Computed values

Calculations on tetragonal RbClF (I4/mmm) (with the lattice vectors of CsClF) with PBEsol yield a lowest ω_opt(Γ) (< 0 if imaginary) of 42.28 cm^-1, a mean clamped-ion dielectric constant of 2.494, a mean long-wavelength refractive index of 1.579 and an optical birefringence (extraordinary minus ordinary) of 0.438.
Calculations on monoclinic HfTaPt10 (C2/m) (biaxial ε_∥ = -2%, (001) plane) with PBEsol yield a volume of 15 Å3/atom.
With PBEsol+D3, we obtain for rhombohedral Zn3In2Se6 (R3) a CBM effective mass of 0.09 mₑ.
With LDA, we obtain for orthorhombic SnGe8Si3 (Pmm2) an E_form of 0.0 eV atom⁻¹.
With PET-OMat-S (machine-learned potential), we obtain for tetragonal NbMo5W2 (P-4m2) a volume of 16 Å3/atom.
With PBEsol, we obtain for monoclinic SrH4O2BrCl (Cm) a theoretical minimum vertical band gap of 4.949 eV.
With WC, we obtain for CaPdCuZn (R3m) a theoretical band gap E_g of 0.0 eV.
With PBEsol, we obtain for tetragonal WPt2Cu (P4/mmm) a volume of 14 Å3/atom.